Calculated properties

Formula	Space group	System	Method	Mean transverse strain [%]
Bi₂AlGa	P3m1, no. 156	-1.6% uniaxial strain along [0001]	DFT-PBEsol	0.357
Cd₅MgSe₃Te₃	P3m1, no. 156	-1% uniaxial strain along [0001]	DFT-PBEsol	0.307
W₄S₇Te	P3m1, no. 156	-3% uniaxial strain along [11-20]	PBE+D3(BJ)	0.467
Pt₂ZrSe₆	P3̄m1, no. 164	+2% uniaxial strain along [1-100]	PBE+D3(BJ)	-0.609